DFT results

Ni(cyclo[CCHCHCHCH])(NO)* dissociation on Si-terminated NiSi2(111) (forming Ni(NO)* + cyclo[CCHCHCHCH]*) by rev-vdW-DF2 (remark: this method missed its lab check) → activation barrier from the adsorbed reactant 1.46 eV
the reaction CHNH2* → CHNH* + H* on Ni/Si-terminated NiSi(010) (axes b < a < c) by RPBE//rev-vdW-DF2 → activation barrier from the adsorbed reactant 0.92 eV
the reaction MoF6* → MoF5* + F* on Mo(110) precovered with 5.3 H per nm², 1.12 nm² cell by rev-vdW-DF2 (remark: this method missed its lab check on clean surfaces' barriers; DFT didn't follow the whole path; the saddle is mainly another motion than the bond's breaking; further bonds break past the saddle) → activation barrier from the adsorbed reactant 0.37 eV
elementary step Al(CH3)3Cl* → Al(CH3)2Cl* + CH3* on θ-CuAl2(001) with Al termination by optB88-vdW//rev-vdW-DF2 (remark: the same calculation in rev-vdW-DF2 missed its lab check; the saddle has no imaginary mode on a rigid slab; an earlier saddle may be higher) → activation barrier from the adsorbed reactant 0.30 eV
bond-breaking step that turns adsorbed SiH2CH3 into adsorbed SiHCH3 plus hydrogen adatom on Co/Si-terminated CoSi2(110) by rev-vdW-DF2 (remark: this method missed its lab check) → activation barrier from the adsorbed reactant 0.17 eV
dissociation of adsorbed CH3CH(CH3)NCHCNC(CH3)CH3 into adsorbed CH3CH(CH3)NCHCNC(CH2)CH3 and H on Ni(111) by RPBE//rev-vdW-DF2 → activation barrier from the adsorbed reactant 1.24 eV
elementary step CH2N* → CH2* + N* on the Al-terminated (110) surface of γ-TiAl by optB88-vdW//rev-vdW-DF2 (remark: the same calculation in rev-vdW-DF2 missed its lab check) → activation barrier from the adsorbed reactant 1.22 eV
the reaction AlBrCl* → AlCl* + Br* on Al-terminated Al3Ti(110) by rev-vdW-DF2 (remark: this method missed its lab check; the top lies below the separated reactants or products) → activation barrier from the adsorbed reactant 0.30 eV
reaction O2* → 2 O* on Ru(0001) precovered with 1.3 dmbd per nm², 1.59 nm² cell, dmbd: 2,3-dimethylbutadiene by RPBE//rev-vdW-DF2 (remark: an adsorbed state may be short-lived) → activation barrier from the adsorbed reactant 0.03 eV
Rh(CH2CHCH2)(CO)2(ads) → Rh(CH2CHCH2)(CO)(ads) + CO(ads) on Rh(111) by RPBE//rev-vdW-DF2 → activation barrier from the adsorbed reactant 0.22 eV, energy of the transition state relative to the gas-phase reactant -1.41 eV
Al–Cl bond-breaking step Al[MeC(NMe)2]Cl2* → Al[MeC(NMe)2]Cl* + Cl* on RhAl(110) (mixed Al/Rh termination), Me-amd: N,N'-dimethylacetamidinate by RPBE//rev-vdW-DF2 → activation barrier from the adsorbed reactant 0.07 eV, energy of the transition state relative to the gas-phase reactant 0.15 eV
reaction Ru(tmm)(CO)2* → Ru(CO)2* + tmm* on Ru/Si-terminated CsCl-type RuSi(110), tmm: trimethylenemethane by r2SCAN+rVV10//rev-vdW-DF2 (remark: the same calculation in rev-vdW-DF2 missed its lab check; close to its periodic image, so may depend on the cell's size) → activation barrier from the adsorbed reactant 1.37 eV
elementary step Ir(CH2CCH2)(CO)3* → Ir(CO)3* + CH2CCH2* on Si-terminated IrSi(011) (b < a < c setting) by RPBE//rev-vdW-DF2 → activation barrier from the adsorbed reactant 0.54 eV
dissociation of adsorbed SiH2OH into adsorbed SiHOH and H on W(110) by rev-vdW-DF2 (remark: this method missed its lab check) → activation barrier from the adsorbed reactant 0.03 eV
NH2(ads) → NH(ads) + H(ads) on tetragonal MoSi2(110) (Mo/Si termination) by RPBE//rev-vdW-DF2 (remark: a much lower path may exist) → activation barrier from the adsorbed reactant 1.25 eV
the reaction ScHCl2* → ScCl2* + H* on Al/Sc-terminated Al3Sc(111) by rev-vdW-DF2 (remark: this method missed its lab check) → activation barrier from the adsorbed reactant 0.20 eV
reaction Mo((CH3)3CN)2(HN(CH3)2)(N(CH3)2)N* → Mo((CH3)3CN)2(N(CH3)2)N* + HN(CH3)2* on Mo/N-terminated β-Mo2N(001) by RPBE//rev-vdW-DF2 (remark: only an estimate, as no saddle converged; the top lies below the separated reactants or products) → activation barrier from the adsorbed reactant -0.34 eV
the reaction CH3NH2* → CH3* + NH2* on Ni-terminated δ-Ni2Si(100) (axes b < a < c) by optB88-vdW//rev-vdW-DF2 (remark: the same calculation in rev-vdW-DF2 missed its lab check) → activation barrier from the adsorbed reactant 1.96 eV, energy of the transition state relative to the gas-phase reactant 0.51 eV
dissociation of adsorbed CF2 into adsorbed CF and F on Ir(211) by rev-vdW-DF2 (remark: this method missed its lab check) → activation barrier from the adsorbed reactant 0.67 eV
CH2CHC* → CHCHC* + H* on the Al-terminated RuAl(100) surface by rev-vdW-DF2 (remark: this method missed its lab check) → activation barrier from the adsorbed reactant 1.23 eV
CH2OH(ads) → CH2(ads) + OH(ads) on NbSi2(10-12) with Si termination by rev-vdW-DF2 (remark: this method missed its lab check) → activation barrier from the adsorbed reactant 0.76 eV
COH* → OH* + C* on Al-terminated Al3Ta(110) by r2SCAN+rVV10//rev-vdW-DF2 (remark: the same calculation in rev-vdW-DF2 missed its lab check) → activation barrier from the adsorbed reactant 0.39 eV
CNH2* dissociation to NH2* + C* over the Si-terminated C54-TiSi2(111) slab by RPBE//rev-vdW-DF2 → activation barrier from the adsorbed reactant 0.51 eV
the reaction CHC* → CH* + C* on Co(0001) by optB88-vdW//rev-vdW-DF2 (remark: the same calculation in rev-vdW-DF2 missed its lab check) → activation barrier from the adsorbed reactant 1.36 eV